Simulation summary

When the 193Ir Mössbauer spectrum of MoIrGa (I4mm) is calculated with r2SCAN, the Ir isomer shift δ (vs. Ir metal) is 0.28 mm/s.

We ran r2SCAN on Mn7Zr6 (No. 12) and found that its resistivity–mean free path product along the worst axis is 27.1 ×10⁻¹⁶ Ω m² and its spin polarization of the current is 3 %.

When TcLa2O6 (No. 14) is calculated with r2SCAN, the d_NN(Tc–O) is 1.86 Å and the d_NN(La–O) is 2.38 Å.

When Zr3Rh4Ge4 (Immm) is calculated with r2SCAN, the resistivity–mean free path product along the worst axis is 29.0 ×10⁻¹⁶ Ω m².

We ran r2SCAN+U on Cu6CoO8 (Fm-3m) and found that its occupation n_3d per Cu atom is 9.2, its E_F-referenced center of mass of the occupied Cu 3d partial DOS is -4.45 eV, its occupation n_3d per Co atom is 7.2, its E_F-referenced center of mass of the occupied Co 3d partial DOS is -2.37 eV, its occupation n_2p per O atom is 5.1 and its E_F-referenced center of mass of the occupied O 2p partial DOS is -4.00 eV.

When GaAg4Y5 (No. 123) is calculated with r2SCAN, the resistivity–mean free path product along the worst axis is 25.8 ×10⁻¹⁶ Ω m².

When C44H22F4N4 (No. 2) is calculated with r2SCAN+rVV10 shifted to the HSE06 gap, the long-wavelength index of refraction is 2.39, the electronic part of the relative permittivity (ε_el) is 5.73, the n at 589 nm is 1.20, the long-wavelength refractive-index anisotropy is 0.667, the double refraction for 589 nm light is 2.452 and the absorption threshold for vertical transitions at α = 1 μm⁻¹ is 0.82 eV.

We ran r2SCAN on TmPtSb (F-43m) and found that its shear modulus G is 56.7 GPa, its E is 146 GPa, its lateral contraction ratio ν is 0.29, its D_calc is 11.7 g/cm^3, its inverse volume compressibility is 114 GPa and its universal anisotropy index (5G_V/G_R + K_V/K_R − 6) is 0.02.